We ran r2SCAN molecular dynamics on one impact of a neutral 5 eV H atom on F-terminated Si(100)-(2×1) (one F per dimer atom) (incident along the normal, on a line that passes 1.31 Å from Si 2.5 Å below the top and 0.63 Å from Si 3.9 Å below the top, slab at 0 K, at the moment of the greatest force on the projectile) (remark: one trajectory, not a mean) and found that its force on the projectile is 24.6 eV/Å, its distance from the projectile to the nearest Si atom is 1.02 Å, its depth of the projectile (below the host's highest atom, negative above it) is 2.87 Å and its kinetic energy of the projectile is 0.38 eV.
We ran r2SCAN molecular dynamics on one impact of a neutral 6.8 eV Xe atom on pristine Pt(111) (incident at 45° from the normal, on a line that passes 1.61 Å from Pt at the top and 0.84 Å from Pt at the top, slab at 0 K, at the moment of the greatest force on the projectile) (remark: one trajectory, not a mean) and found that its force on the projectile is 10.3 eV/Å, its distance from the projectile to the nearest Pt atom is 2.19 Å, its depth of the projectile (below the host's highest atom, negative above it) is -2.10 Å and its kinetic energy of the projectile is 4.05 eV.